Q: What does DFT-PBE give for Na2CrFeF6 in C2/m?
A: The lattice constant a is 10.37 Å, the lattice constant b is 3.211 Å, the lattice constant c is 7.498 Å, the density is 3.565 g/cm³, the mean distance to the nearest neighbour is 2.124 Å and the β of the conventional cell is 91.28 °.

Task: estimate the PET-MAD-S 1.6 (machine-learned potential) result for VW$_2$CN$_2$ in #156.
Answer: volume 10 Å³/atom

Q: What does rVV10 give for Ru2Cl3Br3 in Amm2 (+0.8% biaxial strain in the (001) plane)?
A: The volume is 25 Å³/atom.

Q: What does DFT-HSE06 give for Al$_2$SbAs in #216 (remark: doubtful: it includes the strain energy of another functional's geometry)?
A: The energy relative to the P-4m2 order is 6.889 meV/atom.

Task: estimate the DFT-PBEsol result for SbAlPAs in #25.
Answer: energy of formation -0.1 eV/atom

Task: estimate the DFT-PBE result for RbAu$_3$S$_2$ in #12.
Answer: volume 30 Å³/atom

Q: What does PET-MAD-S 1.6 (machine-learned potential) give for NbWAl$_6$ in #123?
A: The shear modulus (Hill average) is 87.38 GPa, the Young's modulus (Hill average) is 215.7 GPa, the elastic constant C11 is 216.4 GPa, the elastic constant C12 is 139.9 GPa, the elastic constant C13 is 49.96 GPa and the elastic constant C33 is 303.2 GPa.

Task: estimate the DFT-PBE result for MgCdZn2O4 in Pm (+1.6% biaxial strain in the (001) plane, other dimensions held).
Answer: calculated smallest direct gap 0.714 eV

Q: What does DFT-PBEsol give for CsCl-type ScRu?
A: The density of states within about 0.2 eV of the Fermi level is 0.923 states/eV per atom and the mean Fermi velocity is 5.156 10⁵ m/s.

Task: estimate the DFT-PBE result for Sn$_2$PbSi$_5$ in #35.
Answer: energy of formation 0.2 eV/atom

Task: estimate the DFT (LDA) result for FeSbAs in #31 (remark: without LO-TO splitting).
Answer: top optical phonon 321 cm-1

Q: What does MACE-MPA-0 (machine-learned potential) give for FeB-type YNi (+1.6% biaxial strain in (001), no Poisson relaxation)?
A: The energy relative to the unstrained cell is 5.098 meV/atom and the mean in-plane stress, positive in tension is 2.423 GPa.

Task: estimate the PET-MAD-S 1.6 (machine-learned potential) result for SnGeO4 in P2/c (-2% biaxial strain in the (001) plane).
Answer: volume 10 Å³/atom

Q: What does DFT-PBE give for delta2-molybdenum mononitride (under biaxial strain of +3% in the (0001) plane)?
A: The lattice constant a is 2.944 Å, the lattice constant c is 5.599 Å, the density is 8.689 g/cm³, the mean distance to the nearest neighbour is 2.202 Å, the shortest distance from Mo to its first shell of neighbours is 2.202 Å and the longest distance from Mo to its first shell of neighbours is 2.202 Å.
Experiment gives unstrained MoN (hexagonal) a density of 9.18 g/cm³ (theoretical (full) density).

Q: What does DFT-PBE give for CuAlSSe in #160 (under biaxial strain of -2.25% in the (11-20) plane) (remark: without LO-TO splitting)?
A: The top optical phonon is 511 cm-1.

Q: What does DFT-PBE give for Hf$_2$Zr$_2$Ni$_2$In$_5$ in #10?
A: The net moment is 0.0 μB/atom.